Q: What does r²SCAN+rVV10 give for a free-standing (010) film of 6 cation layers cut from polar orthorhombic (Pca21) ZrO2 (polar axis c, with 2 NH3 taken up on each face per 27 Å² cell) (remark: not checked against measurements)?
A: The percentage change from bulk in the separation of cation layers 1 and 2 (labelled from the surface inwards, mean of upper and lower faces) is -2.8 % and the percentage change from bulk in the separation of cation layers 3 and 4 (labelled from the surface inwards, mean of upper and lower faces) is -0.7 %.

Task: estimate the PBE0-D3(BJ)/SMD//B3LYP-D4 result for the aqueous cleavage of the Si-N bond of Si(NH2)(OH)2-NH2 (a cluster model of silicon nitride) by HO2⁻ (keeping its O-O bond) (3 further explicit waters, etchant at 1 mol/L, associative path) (remark: this method missed its lab check).
Answer: Gibbs energy change ΔG for forming the prereaction complex from the separated reactants at 25 °C 4.3 kJ/mol, activation free energy from the separated reactants to the first transition state (Si–O bond formation) at 25 °C 33.1 kJ/mol, Gibbs free energy of the first intermediate (adduct) relative to the separated reactants at 25 °C 17.3 kJ/mol, Gibbs free energy change from the isolated reactants to the second transition state (involving 2 H transfers) at 25 °C 27.3 kJ/mol, G_rel of intermediate 2 (adduct, 25 °C, reference: reactants at infinite separation) -4.0 kJ/mol and ΔG(TS3, Si–N cleavage) vs. separated reactants at 25 °C 11.1 kJ/mol